DFT results

[GW (G0W0 from HSE06)] LiAgF2 (lithium silver fluoride) in P63/mmc: calculated electronic band gap = 4.77 eV
[LAK] CsScO2 in P4/nmm: calculated electronic band gap = 4.10 eV
[HSEsol] Sn2Pt2S7Te in Cm, +1.8% shear strain between [001] and [010]: calculated electronic band gap = 1.08 eV
[r2SCAN] La-Al-Sn compound La2AlSn in Amm2: calculated electronic band gap = 0.00 eV
[r2SCAN0] Ga2AlP2Bi in I-4m2, lattice parameters set to Ga2AlP2Sb values: calculated electronic band gap = 1.50 eV
[CAM-B3LYP] ordered MgSnSe1.5Te0.5 in Cm, biaxial ε∥ = -3%, (100) plane: calculated electronic band gap = 2.53 eV
[r2SCAN+D3(BJ)] Sr3SSe2 in P-3m1: calculated electronic band gap = 2.65 eV
[HSE06] CdGaSbSe in R3m: calculated electronic band gap = 0.87 eV
[HSE06] ordered Mg0.25Cd0.75 in Pm-3m, lattice parameters set to MgIn3 values: calculated electronic band gap = 0.00 eV; vs measured: unstrained Mg0.25Cd0.75 (DO_19, P63/mmc): band gap 0 eV (a metal, no gap)
[HSE06] Ti2AlC (titanium aluminum carbide) in R-3m, biaxial ε∥ = -1.5%, (11-20) plane: calculated electronic band gap = 0.00 eV; vs measured: unstrained Ti2AlC (MAX phase): band gap 0 eV (metallic, no gap)
[HISS+SOC] Au-In-Sn-Bi compound Au3InSnBi in R3, +3.6% shear, axes [11-20] and [1-100]: calculated electronic band gap = 0.00 eV
[HSE06] Cs3TlF4 (cesium thallium fluoride) in R3m: calculated electronic band gap = 5.19 eV